Calculated properties

compound; symmetry; case; functional; remark; result; observed
Rb3Zn4As4I; P4/mmm; (111) surface; DFT (r2SCAN); -; γ_surf 0.3 J/m²; -
NbVZn4Ga2; P4/mmm; -; DFT (r2SCAN); -; "ρ_calc 7.88 g/cm3; energy above the convex hull of competing phases 8 meV atom⁻¹; cohesive energy of the solid 3.07 eV/atom; Fermi-level density of states 0.25 per eV per atom"; -
MgI2; P42/mnm; (110) surface; DFT (r2SCAN); -; γ_surf 0.1 J/m²; -
V2WRe; P42/mmc; -; DFT (r2SCAN); -; volume per atom 14 Å^3/atom; -
Hf2TiSnC2; P63/mmc; -; Meep, on r2SCAN; -; "wire grid polariser extinction ratio (ER) at 248 nm 33.1 dB; optical transmittance of the wire grid at a wavelength of 248 nm 46 %"; -
NiAs-type AlAs; P63/mmc; -; Boltzmann equation in r2SCAN; "without scattering by electrons; metallic, and in good metals electrons carry most of the heat; the lattice part leaves out scattering by electrons, so may be too high"; "electronic part of the thermal conductivity (WF law, r2SCAN, 300 K) 19.00 W m⁻¹ K⁻¹; r2SCAN Boltzmann-transport lattice thermal conductivity anisotropy (highest/lowest direction) at 300 K 1.51; lowest directional κL at 300 K (r2SCAN, phonon BTE) 3.94 W m⁻¹ K⁻¹; r²SCAN-calculated mean κph at 300 K 4.6 W m⁻¹ K⁻¹"; AlAs (sphalerite, F-43m): thermal conductivity = 84 W/(m K) (300 K)
Ga2S3; R-3m; -; hybrid DFT (HSE06); -; calculated band-gap energy 0.9 eV; Ga2S3 (Cc): band gap = 3.2 eV
YMgGa; P63/mmc; -; DFT (r2SCAN); -; enthalpy of formation -0.5 eV/atom; -